Crystal, Symmetry, Case, Theory, Remark, Result
α-quartz SiO₂, P3₂21, "Mg_Si-V_O, charge 0, atom: O with 1 Si at 1.55 Å and 1 Mg at 1.82 Å, 1.8 Å from the defect", HSE06 ΔSCF on r2SCAN geometries, such values missed their lab check; an unsure alignment, O 1s core-electron binding energy shift (ΔCEBE) relative to the pristine lattice -2.59 eV
"hydroxylated monoclinic ZrO2(-111), with 4.5 bridging OH per nm²", -, "O atom (in CH3O3S; bonded to S; accepting an H bond from O) of reacted MeSO3H (split into CH3O3S (on Zr) and H (on O)), coverage 0.75 per nm²", HSE06 ΔSCF on r2SCAN+rVV10 geometries, not checked against measurements; other products may be lower, O 1s binding energy minus that of O bonded to S in gaseous CH3SO3H -1.39 eV
amorphous InZnO_x (In/Zn = 1/2), -, "O atom (of a hydroxyl; neighbours Zn at 2.02 Å (which has 4 O), In at 2.16 Å (5 O), In at 2.34 Å (6 O); H at 1.010 Å; 1.01 Å from the defect) at interstitial H (charge +1; as a hydroxyl; nearest metals Zn at 2.4 Å, Zn at 2.6 Å, Zn at 2.6 Å, In at 2.7 Å and In at 2.8 Å)", LAK ΔSCF on r2SCAN geometries, "a learned potential made the glass; without the cell's charged background, about 0.2 eV higher per unit of positive charge", ΔEB(O 1s) with respect to the pristine-film O average 1.63 eV
HfO₂/SiO₂/strained-Si₀.₇₅Ge₀.₂₅(001) stack (Si in-plane lattice parameter), -, mean line of the regular O atoms inside the amorphous HfO2 in a stack, PBEsol ΔSCF on HSE06 geometries, one small model of the interface; the alloy is an ordered stand-in; includes this model's interface dipole, O 1s XPS chemical shift referenced to the mean line in the interior of the amorphous SiO₂ above the channel -1.31 eV
amorphous InGaZnO₄, -, "O atom (neighbours Zn at 1.95 Å (which has 4 O), Zn at 1.97 Å (4 O), In at 2.14 Å (6 O), In at 2.28 Å (6 O)), sample 2, generated by quenching, no defect introduced", r2SCAN ΔSCF, not checked against measurements; a learned potential made the glass, ΔEB(O 1s) with respect to the pristine-film O average -0.42 eV
amorphous GaZnO_x (Ga/Zn = 1/2), -, "O atom (neighbours Zn at 1.92 Å (which has 4 O), Zn at 1.99 Å (3 O), Zn at 1.99 Å (5 O), Zn at 2.04 Å (4 O); 2.59 Å from the defect) at interstitial H (charge -1; as H on metal; nearest metals Zn at 1.7 Å, Zn at 1.7 Å, Zn at 2.6 Å, Ga at 2.6 Å and Zn at 3.4 Å)", HSE06 ΔSCF on r2SCAN geometries, "not checked against measurements; a learned potential made the glass; usually not the lowest form at this charge; without the cell's charged background, about 0.2 eV higher per unit of positive charge", ΔEB(O 1s) with respect to the pristine-film O average -0.74 eV
amorphous GaZnO_x (Ga/Zn = 1/5), -, "O atom (of a hydroxyl; neighbours Zn at 2.00 Å (which has 4 O), Zn at 2.11 Å (4 O), Zn at 2.14 Å (4 O); H at 0.972 Å; 0.97 Å from the defect) at interstitial H (charge +1; as a hydroxyl; nearest metals Zn at 2.4 Å, Zn at 2.5 Å, Zn at 2.5 Å, Zn at 2.6 Å and Zn at 2.6 Å)", LAK ΔSCF on r2SCAN geometries, "a learned potential made the glass; without the cell's charged background, about 0.2 eV higher per unit of positive charge", ΔEB(O 1s) with respect to the pristine-film O average 1.62 eV
ordered Hf₀.₅Zr₀.₅O₂, Pc, "Al_Zr-Al_Zr, polar orthorhombic phase, Hf and Zr in alternate (001) planes, charge -2, atom: O with 1 Al at 1.85 Å and 2 Hf at 2.01 to 2.13 Å, 1.8 Å from the defect", HSE06 ΔSCF on r2SCAN geometries, such values missed their lab check, O 1s core-level shift relative to the same site in the perfect crystal -1.12 eV; O 1s core-level binding energy shift relative to the average over O sites in the perfect crystal -0.89 eV
"clean (010)-oriented NiSi surface (Pnma convention, b shorter than a and c)", -, "O atom (bonded to C, and to Si of the surface; O-C 1.26 Å, O-surface Si 1.81 Å) of intact adsorbed Mo(CO)6, coverage 0.89 × 10¹⁴ cm⁻²", PBEsol ΔSCF on r2SCAN+rVV10 geometries, "not checked against measurements; the thin slab distorts; the surface is metastable, as it has a lower form; at best metastable, as a reacted form is lower; a bond of the surface opens", O 1s XPS chemical shift (work function of the adsorbate-free surface added) from O bound to C in gas-phase molybdenum hexacarbonyl -2.51 eV
amorphous In-Ga-Zn oxide (In:Ga:Zn = 1:1:4), -, "O atom (of a hydroxyl; neighbours Zn at 2.06 Å (which has 5 O), In at 2.12 Å (6 O); H at 0.971 Å; 0.97 Å from the defect) at interstitial H (charge -1; as a hydroxyl; nearest metals In at 2.4 Å, Zn at 2.5 Å, In at 2.6 Å, Zn at 2.6 Å and Ga at 3.5 Å)", HSE06 ΔSCF on r2SCAN geometries, "a learned potential made the glass; it may ionize in a larger cell; metals trap two of the electrons, and in HSE06 such forms are almost never as stable as charge +1; without the cell's charged background, about 0.2 eV higher per unit of positive charge", ΔEB(O 1s) with respect to the pristine-film O average 0.18 eV
SiO₂ on polar 4H-SiC surfaces, -, O atom (bonded to 2 Si at 1.65 to 1.66 Å with an angle of 121°; 2.8 Å from the defect's centre; 1.0 Å into the amorphous SiO2 from the interface at the Si face (0001) of 4H-SiC) at an O dangling bond (backed by one Si) with F in place of the O (charge 0; 3.3 Å into the amorphous SiO2 from the interface at the Si face (0001) of 4H-SiC) in a stack, r2SCAN ΔSCF on HSE06 geometries, atoms' shifts narrowly missed their lab check; one small model of the interface, "EB(O 1s, with defect) − EB(O 1s, same atom without defect) -0.37 eV"
monoclinic HfO₂(001) film on an amorphous SiO₂ substrate, -, O atom (bonded to 1 H at 0.96 Å and 2 Hf at 2.10 to 2.15 Å; bonded to the added H; 0.5 Å into the monoclinic HfO2 from the interface) at interstitial H (charge +1; 0.4 Å into the amorphous SiO2 from the interface) in a stack, PBEsol ΔSCF on HSE06 geometries, atoms' shifts narrowly missed their lab check; one small model of the interface, "EB(O 1s, with defect) − EB(O 1s, same atom without defect) 2.53 eV; ΔEB^initial(O 1s) vs. the same atom without the defect 1.69 eV; O 1s ΔBE, final-state part (with defect minus without, same atom) 0.84 eV"
Si(001)–SiO₂ interface model 4, -, "O atom (bonded to 2 Si at 1.63 to 1.64 Å with an angle of 138°; 3.4 Å from the defect's centre; 0.1 Å into the Si from the interface) at a Si dangling bond (backed by three Si, a centre of the Pb family) (charge -1; 1.1 Å into the Si from the interface) in a stack", r2SCAN ΔSCF on HSE06 geometries, atoms' shifts narrowly missed their lab check; one small model of the interface; includes this model's interface dipole, O 1s core-level shift with respect to the mean binding energy in the interior of a-SiO₂ without the defect -1.79 eV
SiO₂/Si₀.₇₅Ge₀.₂₅(001) system with the in-plane lattice parameter fixed to that of Si, -, O atom (bonded to 2 Si at 1.65 Å with an angle of 147°; 4.2 Å from the defect's centre; 0.2 Å into the Si0.75Ge0.25 from the interface) at interstitial H (charge -1; 0.2 Å into the amorphous SiO2 from the interface) in a stack, r2SCAN ΔSCF on HSE06 geometries, atoms' shifts narrowly missed their lab check; one small model of the interface; the alloy is an ordered stand-in; includes this model's interface dipole, O 1s core-level shift with respect to the mean binding energy in the interior of a-SiO₂ without the defect -1.57 eV
a-Al₂O₃ functionalized with OH at 7.2 groups/nm², -, "O atom (bonded to C and Ti; accepting an H bond from O; one of 3 alike) of intact adsorbed Ti(OMe)4, coverage 0.90 × 10¹⁴ cm⁻²", PBEsol ΔSCF on r2SCAN+rVV10 geometries, "not checked against measurements; one small patch, and a learned potential made the glass; the surface is metastable, as it has a lower form", core-level O 1s binding-energy shift (relative to O bonded to C and Ti in gaseous Ti(OMe)4) 0.17 eV
a-HfO₂/a-In₂O₃ stack, -, O atom (bonded to 2 Hf at 2.04 to 2.17 Å and 1 In at 2.32 Å; 0.3 Å into the amorphous In2O3 from the interface) in a stack, HSE06 ΔSCF, atoms' shifts narrowly missed their lab check; one small model of the interface, O 1s BE shift (reference: mean peak position inside the amorphous In₂O₃ film) -0.24 eV
monoclinic HfO2(010) between TiN(001) electrodes with 3.7 more O per nm², -, O atom (bonded to 3 Hf at 2.02 to 2.16 Å; 2.7 Å from the defect's centre; 4.4 Å into the monoclinic HfO2(010) from the electrode's outer plane) at C on O's site (2.2 Å into the monoclinic HfO2(010) from the electrode's outer plane) in a stack, r2SCAN ΔSCF, atoms' shifts narrowly missed their lab check; one small model of the interface; the shift's zero is unsure by a few tenths of an eV, O 1s binding energy shift referenced to the average in defect-free monoclinic HfO₂(010) at 3–5.5 Å from the metal -0.63 eV
amorphous In2O3, -, "O atom (of a hydroxyl; neighbours In at 2.19 Å (which has 5 O), In at 2.25 Å (5 O), In at 2.54 Å (6 O); H at 0.978 Å; 0.98 Å from the defect) at interstitial H (charge +1; as a hydroxyl; nearest metals In at 2.6 Å, In at 2.6 Å, In at 2.6 Å, In at 3.1 Å and In at 3.5 Å)", HSE06 ΔSCF on r2SCAN geometries, "a learned potential made the glass; without the cell's charged background, about 0.2 eV higher per unit of positive charge", ΔEB(O 1s) with respect to the pristine-film O average 1.80 eV
"metal-insulator-metal stack (amorphous SiO₂, Mo(110) electrodes, O excess of 1.8 atoms/nm²)", -, O atom (bonded to 2 Si at 1.62 to 1.66 Å with an angle of 123°; 3.6 Å into the amorphous SiO2 from the electrode's outer plane) in a stack, LAK ΔSCF on r2SCAN geometries, "atoms' shifts narrowly missed their lab check; one small model of the interface; the stack has a lower, rebuilt form; the shift's zero is unsure by a few tenths of an eV", O 1s peak shift toward higher binding energy from the average position in a-SiO₂ at 3 to 5.5 Å from the metal surface -0.50 eV
amorphous In-Ga-Zn-O (In:Ga:Zn = 1:3:2), -, "O atom (of a hydroxyl; neighbours Ga at 1.85 Å (which has 4 O), Zn at 2.00 Å (3 O); H at 0.983 Å; 0.98 Å from the defect) at interstitial H (charge -1; as a hydroxyl; nearest metals Ga at 2.5 Å, Zn at 2.5 Å, Ga at 2.6 Å, In at 3.0 Å and Zn at 3.4 Å)", HSE06 ΔSCF on r2SCAN geometries, "a learned potential made the glass; metals trap two of the electrons, and in HSE06 such forms are almost never as stable as charge +1; without the cell's charged background, about 0.2 eV higher per unit of positive charge", ΔEB(O 1s) with respect to the pristine-film O average 0.80 eV
amorphous In-Ga-Zn-O (In:Ga:Zn = 1:4:1), -, "O atom (neighbours Ga at 1.83 Å (which has 4 O), Ga at 1.92 Å (5 O), Ga at 1.98 Å (5 O)), sample 1, generated by quenching, no defect introduced", LAK ΔSCF on r2SCAN geometries, not checked against measurements; a learned potential made the glass, ΔEB(O 1s) with respect to the pristine-film O average -0.30 eV
amorphous GaZnO_x (Ga/Zn = 2/1), -, "O atom (neighbours Ga at 1.83 Å (which has 4 O), Ga at 1.91 Å (4 O), Zn at 1.93 Å (4 O)), sample 2, generated by quenching, no defect introduced", r2SCAN ΔSCF, not checked against measurements; a learned potential made the glass, ΔEB(O 1s) with respect to the pristine-film O average -0.03 eV
"bare, unpassivated (100) TiN", -, "O atom (bonded to O, and to Ti of the surface; one of 2 alike) of intact adsorbed O3, coverage 0.86 × 10¹⁴ cm⁻²", RPBE ΔSCF on r2SCAN+rVV10 geometries, "not checked against measurements; at best metastable, as a reacted form is lower", "O 1s binding energy shift relative to O bonded to O in gas-phase O₃, after adding the work function of the adsorbate-free surface -8.08 eV"
amorphous Al2O3 on monolayer WSe2, -, O atom (bonded to 1 H at 0.96 Å and 1 Al at 1.76 Å with an angle of 114°; 1.1 Å into the amorphous Al2O3 from the interface) in a stack, r2SCAN ΔSCF on HSE06+D3(BJ) geometries, atoms' shifts narrowly missed their lab check; one small model of the interface, O 1s BE shift (reference: mean peak position inside the amorphous Al₂O₃ film) -0.26 eV
a-Al₂O₃/a-In₃GaZn₂O₈ stack, -, O atom (bonded to 2 Al at 1.71 to 1.73 Å and 1 In at 2.24 Å; 0.6 Å into the amorphous In3GaZn2O8 from the interface) in a stack, r2SCAN ΔSCF on HSE06 geometries, atoms' shifts narrowly missed their lab check; one small model of the interface, O 1s BE shift (reference: mean peak position inside the amorphous In₃GaZn₂O₈ film) 0.26 eV
a-Al₂O₃/a-InGaZnO₄ stack, -, O atom (bonded to 3 Al at 1.77 to 1.87 Å; 4.3 Å from the defect's centre; 4.6 Å into the amorphous Al2O3 from the interface) at an O vacancy (charge 0; 0.4 Å into the amorphous Al2O3 from the interface) in a stack, HSE06 ΔSCF, atoms' shifts narrowly missed their lab check; one small model of the interface; includes a wider rearrangement of the stack; the band offset between the layers probably has the wrong sign, O 1s core-level shift with respect to the mean binding energy in the interior of a-InGaZnO₄ without the defect -0.31 eV
amorphous In-Ga-Zn oxide (In:Ga:Zn = 1:2:1), -, "O atom (neighbours Ga at 1.87 Å (which has 4 O), In at 2.05 Å (4 O), In at 2.22 Å (6 O); 2.31 Å from the defect) at an O vacancy holding one H (charge +1; as H on metal; the missing O was bonded to 3 In and 1 Ga; nearest metals In at 1.9 Å, In at 2.5 Å, In at 2.6 Å, Ga at 2.7 Å and Zn at 3.0 Å)", r2SCAN ΔSCF, "not checked against measurements; a learned potential made the glass; includes a lasting rearrangement of the glass; without the cell's charged background, about 0.2 eV higher per unit of positive charge", ΔEB(O 1s) with respect to the pristine-film O average 0.22 eV
"bare Si(100), with buckled dimers (p(2×2))", -, "O atom (bonded to C, and to Si of the surface; O-C 1.20 Å, O-surface Si 1.95 Å) of intact adsorbed Mo(CO)6, coverage 0.85 per nm²", PBEsol ΔSCF on r2SCAN+rVV10 geometries, "not checked against measurements; at best metastable, as a reacted form is lower; less sure, as electrons probably drifted into a level that the hole pulls down", core-level O 1s binding-energy shift (relative to O bonded to C in gaseous hexacarbonylmolybdenum) -1.12 eV
β-Si3N4(0001) with 6.0 F and 6.0 NH per nm², -, "O atom (in C4H10AlO; bonded to C and Al) of reacted AlMe2(OiPr) (split into C4H10AlFO (with F from the slab, on F) and CH3 (on Si)), coverage 0.67 per nm²", HSE06 ΔSCF on r2SCAN+rVV10 geometries, not checked against measurements; other products may be lower, shift in oxygen 1s binding energy from that of oxygen bonded to carbon and aluminum in dimethylaluminium isopropoxide vapour -0.73 eV
amorphous In-Ga-Zn oxide (In:Ga:Zn = 4:2:3), -, "O atom (of a hydroxyl; neighbours Zn at 2.00 Å (which has 4 O), In at 2.13 Å (6 O), In at 2.22 Å (6 O); H at 1.026 Å; 1.03 Å from the defect) at interstitial H (charge +1; as a hydroxyl; nearest metals Zn at 2.2 Å, Zn at 2.6 Å, In at 2.6 Å, In at 2.7 Å and In at 2.8 Å)", r2SCAN ΔSCF, "a learned potential made the glass; without the cell's charged background, about 0.2 eV higher per unit of positive charge", ΔEB(O 1s) with respect to the pristine-film O average 1.29 eV
amorphous InGaO_x (In/Ga = 1/2), -, "O atom (of a hydroxyl; neighbours Ga at 1.89 Å (which has 4 O), Ga at 2.00 Å (5 O); H at 0.973 Å; 0.97 Å from the defect) at an O vacancy holding two H (charge +2; as one H on metal and a hydroxyl; the missing O was bonded to 4 Ga; nearest metals Ga at 1.8 Å, Ga at 2.0 Å, Ga at 2.2 Å, Ga at 2.2 Å and Ga at 3.3 Å)", r2SCAN ΔSCF, "a learned potential made the glass; without the cell's charged background, about 0.2 eV higher per unit of positive charge", ΔEB(O 1s) with respect to the pristine-film O average 1.94 eV
a-HfO₂/a-Al₂O₃ stack, -, O atom (bonded to 1 Al at 1.76 Å and 3 Hf at 1.98 to 2.77 Å; 2.2 Å from the defect's centre; 0.3 Å into the amorphous HfO2 from the interface) at an O vacancy (charge 0; 0.5 Å into the amorphous Al2O3 from the interface) in a stack, HSE06 ΔSCF, atoms' shifts narrowly missed their lab check; one small model of the interface, O 1s core-level shift with respect to the mean binding energy in the interior of a-HfO₂ without the defect 0.57 eV